[AM05] L10 AuCu (P4/mmm), +2% uniaxial strain along [100]: calculated band gap = 0.00 eV
[r2SCAN+D3(BJ)] monoclinic MgSnO3 (P2_1/m, No. 11), -3% equibiaxial strain in (001): lattice constant a = 5.522 Å, lattice constant b = 3.135 Å, lattice constant c = 7.807 Å, density = 4.865 g/cm³, mean distance to the nearest neighbour = 1.955 Å, shortest distance from O to its first shell of neighbours = 1.927 Å
[MACE-MPA-0 (machine-learned potential)] rhombohedral Mo2CrMn3 (R-3m, No. 166), +1% equibiaxial strain in (0001) (remark: without LO-TO splitting): highest zone-center phonon = 248 cm⁻¹
[PBEsol] orthorhombic Y2NiZnSi2 (Pmm2, No. 25), under an applied pressure of 10 GPa (remark: doubtful: it relaxed to a cell whose proportions differ from the given one's by over 8%): lowest optical phonon at the zone centre (negative if imaginary) = 129.9 cm⁻¹
[r²SCAN] cubic Mn4Ni4BiSb3 (P-43m, No. 215): lowest optical phonon at the zone centre (negative if imaginary) = 93.17 cm⁻¹
[PBEsol] orthorhombic Ba2CuNiGe6 (Amm2, No. 38): elastic Debye temperature = 315.5 K
[PBEsol] hexagonal RhSn (P6_3/mmc, No. 194), same cell size and shape as RhBi: mean distance to the nearest neighbour = 2.761 Å, mean distance from the Sn site to its 6 nearest neighbours = 2.761 Å
[r2SCAN+rVV10] Hf2MnFeRu4 (I4/mmm): calculated band gap = 0.00 eV
[optPBE-vdW] tetragonal Ti2CuGe (P4/mmm, No. 123), +0.5% equibiaxial strain in (001): volume = 15.1 Å³ per atom
[r2SCAN+D3(BJ)] 2H-VSe2 (P6_3/mmc, No. 194): largest spin moment on one atom = 1.102 μB
[PBEsol] hexagonal NaRbTe (P-62m, No. 189) (remark: without LO-TO splitting): highest zone-center phonon = 123 cm⁻¹
[PET-OMAD-S (machine-learned potential)] monoclinic Cu2TiS3 (C2/m, No. 12): formation energy = -0.83 eV per atom